Calculated properties

## interstitial H near the interface of Al2O3 on Ge(001), 2.2 Å into the amorphous Al2O3 from interface 2, the lower (001) face of Ge against Al2O3, bonded to 1 O at charge +1, bonded to 1 O at charge -1
DFT-HSE06 results
remark: one site in one model; the H stays a proton, with its electrons on the stack's own atoms; this method missed its lab check
thermodynamic charge-state transition energy (+1/-1) from the top of the germanium valence band: 0.62 eV
(+1/-1) charge transition level below the CBM of Ge: 0.04 eV
Et − Ev (+1/-1), a-Al2O3: 2.88 eV
CTL (+1/-1) depth below the a-Al2O3 CBM: 2.55 eV

## amorphous Ga-Zn oxide (Ga:Zn = 1:1), Ga atom (bonded to 4 O; 3.68 Å from the defect) at an O vacancy (charge +2; the missing O was bonded to 2 Ga and 1 Zn; nearest metals Ga at 2.0 Å, Ga at 2.1 Å, Zn at 2.1 Å, Ga at 2.2 Å and Ga at 3.2 Å)
DFT-r2SCAN results
remark: not checked against measurements; a learned potential made the glass; includes a lasting rearrangement of the glass; without the cell's charged background, about 0.2 eV higher per unit of positive charge; with the core hole its sign may differ
Ga 1s binding energy shift in the initial-state approximation, relative to the Ga mean in the pristine film: 0.10 eV
initial-state ΔBE(Ga 1s) vs. the same atom without the defect: 0.50 eV

## the reaction SiCl4* → SiCl3* + Cl* on Ni(111)
r2SCAN+rVV10//rev-vdW-DF2 results
remark: the same calculation in rev-vdW-DF2 missed its lab check
transition-state energy relative to the adsorbed reactant: 0.33 eV
saddle-point energy with respect to the gaseous reactant: -0.24 eV

## β-Si3N4(10-10) (NH2: 4.5 nm⁻², NH: 4.5 nm⁻²), etch step (*N)2SiF2 + HF(g) → (*N)SiF3 + *NH (HF breaking the Si-N back bond, with a neighbouring group of the surface as the proton's relay; once the site has reacted with 1 HF), 1.32 nm² surface cell
HSE06-D3(BJ)//r2SCAN+rVV10 results
remark: not checked against measurements
reactant adsorption energy (negative if bound): -0.87 eV
ΔE (separated reactants → product): -1.02 eV

## sphalerite-structure Al0.67Sc0.33N:(Zn,Si) with 4.17 at.% Zn and 4.17 at.% Si relative to all cations, stress-free, Al28Sc16Si2Zn2N48 SQS supercell, one configuration
r2SCAN+rVV10 results
average Bader charge per Al atom: 2.48 e
average Bader charge per Sc atom: 1.86 e
average Bader charge per Zn atom: 1.05 e
average Bader charge per Si atom: 3.12 e
average Bader charge per N atom: -2.24 e

## hafnium monocarbide in Fm-3m, Sb diffusion via vacancies, substitutional on the Hf site, paired with V_Hf
PBEsol on r2SCAN geometries results
remark: not checked against measurements; a lower path may be missing; activation energies built on it missed their lab check
activation energy for migration in three dimensions: 5.91 eV
peak energy of the highest impurity–vacancy exchange step, measured from the most strongly bound impurity–vacancy pair: 3.16 eV

## gas-phase dissociative ionization e⁻ + SiF3(NMe2) → SiF3 + NMe2⁺ (rearranged) + 2 e⁻
CCSD(T)//ωB97X-D3(BJ) results
remark: not checked against measurements
thermochemical onset at 0 K: 10.33 eV

## indium zinc oxide (amorphous, 1 In per 1 Zn), O atom (neighbours Zn at 1.93 Å (which has 4 O), Zn at 1.97 Å (3 O), In at 2.21 Å (5 O), In at 2.49 Å (5 O); 2.77 Å from the defect) at an O vacancy with one H 2.2 Å away (charge -1; as H on metal; the missing O was bonded to 2 In and 1 Zn; the metals nearest to the vacant site are In at 1.6 Å, In at 1.8 Å, Zn at 2.3 Å, In at 3.2 Å and In at 3.3 Å)
LAK ΔSCF on r2SCAN geometries results
remark: not checked against measurements; a learned potential made the glass; the structure isn't a minimum in HSE06; it may ionize in a larger cell; metals trap two of the electrons, and in HSE06 such forms are almost never as stable as charge +1; without the cell's charged background, about 0.2 eV higher per unit of positive charge
EB(O 1s) − ⟨EB(O 1s, defect-free film)⟩: 0.06 eV

## 3C-SiC in F-43m, Co on Si's site, 3C polytype, charge 0, spin 1/2, about Cs symmetry, nucleus: Si with 4 C at 1.87 to 1.89 Å, 3.13 Å from the atom with the most spin, mean of 2 alike
PBEsol on HSE06 geometries results
remark: another electronic state than HSE06's; the isotropic part lacks core polarization
Fermi-contact hyperfine coupling a for silicon-29: -13.1 MHz
²⁹Si anisotropic HFCC A_aniso (A∥ = A_iso + 2A_aniso): -1.30 MHz

## Fe at the coincidence-site interface joining Mo(001) to TiN(001), one impurity atom per 0.79 nm², near-coincidence match of 8:9 surface cells, in-plane rotation 45°, misfit accommodated by straining TiN -0.7% and -0.7%
RPBE results
remark: the same calculation in r2SCAN missed its lab check; an idealized interface, with no sites tried inside the TiN
Rice-Wang change in cleavage work per impurity atom (negative when embrittling), impurity left on the TiN side of the cleaved interface: 3.61 eV

## As vacancy in the interfacial region of pseudomorphic Al0.25Ga0.75As on GaAs(001), 9.2 Å into the GaAs from interface 1, at a site bonded to 4 Ga, Fermi level at the VBM of GaAs, against grey As
DFT-HSE06 results
remark: one site in one model; not checked against measurements
formation energy (q = +3): 3.14 eV
formation energy (q = +2): 3.23 eV
formation energy (q = +1): 3.01 eV
formation energy (q = 0): 3.76 eV
formation energy (q = -1): 4.36 eV

## GaN(0001), with NH2 on three in four of the top Ga atoms and NH3 on the rest, C atom (in C2H3O2, which has no bond to the surface; bonded to 2 O and C) of reacted acetic acid (split into C2H3O2 (with no bond to the surface) and H (on N)), coverage 0.95 per nm²
r2SCAN+rVV10 results
remark: the slab has an unscreened polarization field; other products may be lower
minimum C–O bond length: 1.25 Å
max. C-O bond distance: 1.28 Å
length of the C–C bond: 1.51 Å
Δz above the uppermost heavy atom of the adsorbate-free surface: 2.7 Å

## Pd at the coincidence interface of Cu(111) with Al-terminated wurtzite AlN(0001), one solute atom per 0.72 nm², matched at 13:9 surface cells, rotated by 13.9°, AlN strained by -2.2% and -2.2%
DFT-r2SCAN results
remark: this method missed its lab check; an idealized interface, with no sites tried inside the AlN; the conductor would break within itself first; includes a transfer of charge that parted faces wouldn't have
Rice-Wang change in cleavage work per impurity atom (negative when embrittling), impurity left on the AlN side of the cleaved interface: -0.56 eV
solute-induced change in the work of separation per unit area, with the solute left on the AlN fracture surface: -0.12 J/m²

## cleavage of the SbCl3–O(THF) dative bond in gas-phase SbCl3(thf), giving SbCl3 + THF, thf: tetrahydrofuran
B2GP-PLYP-D3(BJ)//ωB97X-D3(BJ) results
remark: not checked against measurements
BDE(0 K): 0.49 eV

## indium zinc oxide (amorphous, 1 In per 5 Zn), O atom (bonded to 4 Zn; 2.97 Å from the defect) at an O vacancy (charge 0; the missing O was bonded to 4 Zn; nearest metals Zn at 1.7 Å, Zn at 1.7 Å, Zn at 1.8 Å, Zn at 2.4 Å and Zn at 3.2 Å)
DFT-r2SCAN results
remark: such values missed their lab check; a learned potential made the glass
¹⁷O NMR quadrupolar coupling parameter C_Q: -1.43 MHz
electric-field-gradient (EFG) asymmetry η: 0.70

## aqueous cleavage of the Zn-O bond of Zn(OH)(H2O)2-OZn(OH)(H2O)2 (a cluster model of an oxide of In, Ga, Zn or Sn, such as IGZO or ITO) by HF with H3O⁺, extra explicit H2O: 3, etchant: 1 mol/L, preassociated, pathway: metal binds incoming ligand first
LC-ωPBE-D3(BJ)/SMD//B3LYP-D4 results
remark: this method missed its lab check; the change with temperature is unreliable; the metal has fewer neighbors than in many solids, so may react far more easily than its film; the metal may hold too few waters; ωB97M-V's barriers on metals are below measured ones; forms with a further bridge, which can be much lower, were left out
decadic logarithm of the Eyring–Polanyi rate per bond in s⁻¹ at 80 °C with the pre-formed etchant complex at 1 mol dm⁻³: 7.4

## diamond cubic silicon, Te–Sn complex (Te(Si)–Sn(Si)), charge +1, spin 1/2, about C3v symmetry, nucleus: Si with 4 Si at 2.35 to 2.36 Å, 4.49 Å from the atom with the most spin, mean of 3 alike
r2SCAN on HSE06 geometries results
remark: probably depends on the cell's size
N↑ − N↓ in the atom's Voronoi cell: 0.002 electrons

## CO dissociation to C* + O* on Si-terminated NiSi2(111) at 15.6 nm⁻² Si precoverage, surface cell area 1.15 nm²
harmonic transition-state theory on optB88-vdW//rev-vdW-DF2 results
remark: the same calculation in rev-vdW-DF2 missed its lab check on clean surfaces' barriers; the barrier may be too high, as the path starts above the reactants' lowest state; the surface itself rearranges
decadic logarithm of the forward rate coefficient in s⁻¹ at 200 °C: 1.3
decadic logarithm of the forward rate coefficient in s⁻¹ at 300 °C: 2.7
decadic logarithm of the forward rate coefficient in s⁻¹ at 400 °C: 3.7
log10 of the reactive uptake coefficient per gas-surface collision at T = 300 °C: -10.1

## reaction ZrCpCl3* → ZrCpCl2* + Cl* on Al-terminated D023-ZrAl3(110)
RPBE//rev-vdW-DF2 results
transition-state energy relative to the adsorbed reactant: 0.07 eV
saddle-point energy with respect to the gaseous reactant: -0.08 eV

## surface-fluorinated wurtzite ZnO(10-10), θ(F) = 11.9 nm⁻², ligand transfer F* + SiI(CH3)3 → I* + SiF(CH3)3, which hands I to a top Zn atom (originally bonded to 4 F and 1 O), 1.34 nm² surface cell
r2SCAN+rVV10 results
remark: this method missed its lab check on barriers; a higher saddle may lie on the way; a more strongly bound state lies off this path; the surface is metastable, as it has a lower form
effective activation energy Ea,eff (largest uphill climb from any state to a later one, desorption included): 0.58 eV

## Al3Hf in I4/mmm, freestanding 1.41 nm thick membrane with (112) surface orientation, made, D0_22, 6 atomic layers thick, T = 300 K, transport along [1-10]
PBEsol on rescaled r2SCAN geometries results
remark: not checked against measurements
ballistic conductance per unit width: 6.32 G₀/nm
specific ballistic conductance Gb/A: 0.348 ×10¹⁵ S/m²
specific ballistic conductance (G/A) divided by its bulk value: 0.752
CRTA conductivity divided by the bulk value at identical τ: 0.351

## amorphous indium gallium zinc oxide with an atomic ratio of In:Ga:Zn = 10:1:1, O atom (bonded to 3 In at 2.09 to 2.21 Å) (the lower in coupling of 2 such), defect-free, melt-quenched sample 5
LAK on r2SCAN geometries results
remark: such values missed their lab check; a learned potential made the glass
¹⁷O NMR quadrupolar coupling parameter C_Q: 2.87 MHz

## w-aluminum nitride, Li–Hf complex (Li(Al)–Hf(Al)), charge -1, atom: Hf with 5 N at 1.96 to 2.76 Å, part of the defect
r2SCAN ΔSCF results
remark: such values missed their lab check, which had only other elements; the frozen core may make Hf's shifts 10 to 20% too large
Hf 4f binding energy minus that of hafnium substituting for aluminum in charge state +1: -1.25 eV
initial-state Hf 4f binding-energy shift with respect to the Hf_Al defect with charge +1: -1.23 eV
final-state contribution to the Hf 4f core-level shift relative to Hf on the Al site in charge state +1: -0.02 eV

## an extra Rh atom in amorphous Ge2As3Se5, charge 0, mean over cells' lowest sites
r2SCAN+rVV10 on r2SCAN geometries results
remark: not checked against measurements; a learned potential made the glass; charge or spin leaves the guest in some cells; the guest binds to a flaw of the glass in some cells; the glass settled further in some cells
solution energy with respect to elemental bulk Rh: -0.08 eV
dissolution energy with respect to a free Rh atom: -5.86 eV